Simulation summary

gas-phase reaction e + CoCl2(AsH3) → AsH3⁺ + CoCl2 + 2e
functional: PBE0-D3(BJ)//ωB97X-D3(BJ)
remark: not checked against measurements
thermochemical onset at 0 K: 10.30 eV

H interstitial near the amorphous HfO2/monolayer WSe2 interface, 0.3 Å into the monolayer WSe2 from interface 1, bonded to 1 O at charge +1, bonded to 1 Hf at charge -1
functional: HSE06+D3(BJ)
remark: one site in one model; its depth differs with its charge
net spin polarization N↑ − N↓ in charge state -1: 0.00 μB
d_min of the H atom (bond to Hf, q = -1): 1.869 angstrom
IAO-based partial atomic charge on H at total charge -1: -0.34 e